Task: estimate the PBEsol result for CaTiCd₄Sb₄ (calcium titanium cadmium antimonide) in P2/m (+2.4% [010] uniaxial strain, lateral dimensions fixed).
Answer: average nearest-neighbor distance ⟨d_NN⟩ 2.914 angstrom, shortest Ca–X distance (X in the first shell) 3.166 angstrom and longest center-to-vertex distance in the Ca coordination polyhedron 3.779 angstrom